Simulation summary

Mo$_{2}$SmLiO$_{8}$ (P2/c, #13); Boltzmann equation in r²SCAN; relative coherence contribution to the lattice thermal conductivity at 300 K (BTE, r2SCAN): 42.90 %; ratio of maximum to minimum directional lattice thermal conductivity at 300 K from the Boltzmann transport equation with the r2SCAN functional: 1.64; smallest principal value of the lattice thermal conductivity tensor at 300 K calculated with the r²SCAN functional: 0.90 W/m·K; mean relative phonon linewidth at 300 K (BTE, r2SCAN): 6.28 %; average lattice thermal conductivity at 300 K from the Boltzmann transport equation with r2SCAN: 1.18 W/m·K
SrRh5P2 (Immm); r2SCAN meta-GGA; ΔH$_{f}$: -0.77 eV atom⁻¹
Ga3AsTe2Se (Cm); rev-vdW-DF2; density ρ: 5.29 g/cm^3; ΔE vs. competing phases: 13 meV per atom
Cs3VF8 (P63mc); r²SCAN+U; net spin moment: 0.00 μB/atom
Sn$_{3}$S$_{4}$ (C2/m, #12); Boltzmann equation in r²SCAN+rVV10; relative coherence contribution to the lattice thermal conductivity at 300 K (BTE, r2SCAN): 13.65 %; ratio of maximum to minimum directional lattice thermal conductivity at 300 K from the Boltzmann transport equation with the r2SCAN functional: 3.85; lattice thermal conductivity along the least conductive direction at 300 K (dispersion-corrected r2SCAN): 0.572 W/m·K; mean relative phonon linewidth at 300 K (dispersion-corrected r2SCAN): 5.1 %; average lattice thermal conductivity at 300 K from the Boltzmann transport equation with r2SCAN: 1.33 W/m·K
Fe2Co2Al (R-3m); r2SCAN meta-GGA; compression modulus: 175 GPa
W$_{2}$Li$_{2}$O$_{7}$ (P$\bar{1}$, #2), gap: HSE06, wavelength: 589, thickness: 500; r²SCAN with independent particles and HSE06's gap; spread in the absorption edge across light polarizations: 0.18 eV; α(589 nm): 0.00 per μm; maximum theoretical power conversion efficiency (PCE) of a solar absorber layer 500 nm thick: 0.0 %; electronic contribution to the relative permittivity at the independent-particle level: 3.92; Abbe value: 30.4
Al$_{2}$InSc$_{2}$ (P4/mbm, #127); r2SCAN meta-GGA; ΔH$_{f}$: -0.43 eV atom⁻¹
Zn3BeS4 (I-42m); r²SCAN+rVV10, quasi-harmonic to first order; mean linear thermal expansion coefficient at 300 K from r2SCAN: 6.9 ppm/°C; average linear thermal expansion coefficient from 300 to 1000 K calculated with r2SCAN: 8.1 ppm/°C; thermodynamic Gruneisen parameter γ$_{th}$ at T = 300 K from the r2SCAN meta-GGA: 0.87; constant-volume thermal pressure coefficient at 300 K from the r2SCAN functional: 1.72 MPa/K
MoCr5 (Cmmm); r2SCAN meta-GGA; density ρ: 7.38 g/cm^3; ΔE vs. competing phases: 80 meV per atom; crystal binding energy relative to isolated atoms: 3.76 eV atom⁻¹; N(E$_{F}$): 0.19 per eV per atom
Sc2TlS (R-3m); r2SCAN meta-GGA; compression modulus: 82 GPa
Li5MoO5 (C2/m), (010) surface; r2SCAN meta-GGA; surface energy: 0.73 J m-2
Ni2BiS (Pmma); r2SCAN meta-GGA; net spin moment: 0.00 μB/atom
Fe$_{2}$La$_{2}$Si$_{2}$N (C2/m, #12); r2SCAN meta-GGA; G-modulus: 50 GPa; E-modulus: 126 GPa
AuLaCa$_{2}$F$_{8}$(112) surface (I4/mmm, #139); r2SCAN meta-GGA; surface energy: 0.36 J m-2
BiSb$_{2}$Se$_{3}$ (P$\bar{3}$m1, #164); r²SCAN+rVV10; net spin moment: 0.00 μB/atom